Calculated properties

IrFe$_2$Si (space group F$\bar{4}$3m); r2SCAN; calculated density 11.31 g/cm³; E$_{coh}$ per atom 5.65 eV per atom; electronic density of states at the Fermi level N(E$_F$) 0.41 per eV per atom